Calculated properties

* SiGe (F-43m) at 6.25% N occupancy of the Ge site (1.5×10²¹ N atoms per cm³), ordered alloy, neutral dopants in a periodic supercell, undoped r2SCAN lattice parameters, 3m site symmetry, without SOC: HSE06 on r2SCAN geometries (remark: not checked against measurements; another form is close in energy, and other methods may prefer it) N character of the CBM 5.1 %, spin splitting at the bottom of the conduction band (E$_{minority}$ − E$_{majority}$) -0.236 eV